Computed values

| compound | space group | case | method | result | experiment |
|---|---|---|---|---|---|
| rock salt yttrium bismuthide | Fm-3m | - | MACE-MPA-0 (machine-learned potential) | isotropic shear modulus μ (Hill approximation) 30.46 GPa; VRH Young's modulus 76.38 GPa; elastic stiffness coefficient c11 121.0 GPa; elastic stiffness coefficient c12 17.03 GPa; elastic stiffness coefficient c44 20.98 GPa; Poisson's ratio from the Hill-averaged bulk and shear moduli 0.254 | - |
| monoclinic InGaNSb | Pm | - | PET-OMAD-S (machine-learned potential) | isotropic shear modulus μ (Hill approximation) 13.93 GPa; VRH Young's modulus 37.47 GPa | - |
| monoclinic BeHgZnTe3 | Cm | - | MACE-MPA-0+D3(BJ) (machine-learned potential) | isotropic shear modulus μ (Hill approximation) 20.28 GPa; VRH Young's modulus 53.96 GPa; Poisson's ratio from the Hill-averaged bulk and shear moduli 0.331; polycrystalline P-wave velocity 3.518 km/s; transverse elastic wave velocity in the polycrystal 1.770 km/s; elastic-constant Debye temperature TD 194.3 K | - |
| tetragonal KLaSn2O6 | P4/mmm | - | DFT-r2SCAN | isotropic shear modulus μ (Hill approximation) 95.12 GPa; VRH Young's modulus 240.0 GPa; Poisson's ratio from the Hill-averaged bulk and shear moduli 0.262; polycrystalline P-wave velocity 6.812 km/s; transverse elastic wave velocity in the polycrystal 3.871 km/s | - |
| Mg2PtCd | P63/mmc | - | PET-OMAD-S (machine-learned potential) | isotropic shear modulus μ (Hill approximation) 19.58 GPa; VRH Young's modulus 54.31 GPa; elastic stiffness coefficient c11 125.4 GPa; elastic stiffness coefficient c12 103.2 GPa; elastic stiffness coefficient c13 36.15 GPa; elastic stiffness coefficient c33 130.4 GPa | - |
| LaVO2S | P4/mmm | - | SevenNet-l3i5 (machine-learned potential) | isotropic shear modulus μ (Hill approximation) 42.39 GPa; VRH Young's modulus 116.5 GPa; elastic stiffness coefficient c11 230.7 GPa; elastic stiffness coefficient c12 207.3 GPa; elastic stiffness coefficient c13 74.09 GPa; elastic stiffness coefficient c33 239.6 GPa | - |
| trigonal InGa7Se8 | P3m1 | - | PET-OMAD-S+D3(BJ) (machine-learned potential) | isotropic shear modulus μ (Hill approximation) 22.33 GPa; VRH Young's modulus 55.99 GPa; elastic stiffness coefficient c11 91.49 GPa; elastic stiffness coefficient c12 29.68 GPa; elastic stiffness coefficient c13 15.27 GPa; elastic stiffness coefficient c33 53.74 GPa | - |
| hexagonal Ni6GeSi2 | P-62m | - | MACE-MPA-0 (machine-learned potential) | isotropic shear modulus μ (Hill approximation) 75.81 GPa; VRH Young's modulus 201.1 GPa; elastic stiffness coefficient c11 314.7 GPa; elastic stiffness coefficient c12 164.7 GPa; elastic stiffness coefficient c13 154.6 GPa; elastic stiffness coefficient c33 209.4 GPa | - |
| wurtzite aluminum arsenide | - | constrained to the GaAs lattice | DFT-PBEsol | isotropic shear modulus μ (Hill approximation) 38.03 GPa; VRH Young's modulus 97.74 GPa; elastic stiffness coefficient c11 132.2 GPa; elastic stiffness coefficient c12 54.27 GPa; elastic stiffness coefficient c13 39.44 GPa | unstrained AlAs (F-43m): shear modulus = 42.4 GPa, Young's modulus = 116 GPa |
| trigonal In4TeSe2S | P3m1 | - | PET-OMat-S+D3(BJ) (machine-learned potential) | isotropic shear modulus μ (Hill approximation) 13.04 GPa; VRH Young's modulus 33.86 GPa; elastic stiffness coefficient c11 59.23 GPa; elastic stiffness coefficient c12 22.00 GPa; elastic stiffness coefficient c13 14.40 GPa; elastic stiffness coefficient c33 39.04 GPa | - |
| W2MoCrN4 | P3m1 | - | PET-OMat-S (machine-learned potential) | isotropic shear modulus μ (Hill approximation) 179.4 GPa; VRH Young's modulus 449.9 GPa; elastic stiffness coefficient c11 531.5 GPa; elastic stiffness coefficient c12 190.7 GPa; elastic stiffness coefficient c13 160.9 GPa; elastic stiffness coefficient c33 661.8 GPa | - |
| monoclinic AlTaCl8 | P2 | - | PET-OMat-S+D3(BJ) (machine-learned potential) | isotropic shear modulus μ (Hill approximation) 3.81 GPa; VRH Young's modulus 9.60 GPa; Poisson's ratio from the Hill-averaged bulk and shear moduli 0.260 | - |
| GeSiC2 | P-6m2 | - | r2SCAN+rVV10 | isotropic shear modulus μ (Hill approximation) 54.25 GPa; VRH Young's modulus 135.1 GPa; elastic stiffness coefficient c11 500.0 GPa; elastic stiffness coefficient c12 166.0 GPa; elastic stiffness coefficient c13 2.52 GPa | - |
| orthorhombic PtFe5 | Cmmm | - | EAM (force field) | isotropic shear modulus μ (Hill approximation) 91.85 GPa; VRH Young's modulus 242.2 GPa | - |
| trigonal Cd5ZnS2Se4 | P3m1 | - | PET-OMat-S (machine-learned potential) | isotropic shear modulus μ (Hill approximation) 17.33 GPa; VRH Young's modulus 46.47 GPa; elastic stiffness coefficient c11 71.31 GPa; elastic stiffness coefficient c12 39.00 GPa; elastic stiffness coefficient c13 32.95 GPa; elastic stiffness coefficient c33 85.14 GPa | - |
| Ga5AlBi6 | Cm | - | PET-OMat-S (machine-learned potential) | isotropic shear modulus μ (Hill approximation) 19.07 GPa; VRH Young's modulus 48.62 GPa; Poisson's ratio from the Hill-averaged bulk and shear moduli 0.275; polycrystalline P-wave velocity 3.039 km/s; transverse elastic wave velocity in the polycrystal 1.693 km/s; elastic-constant Debye temperature TD 173.4 K | - |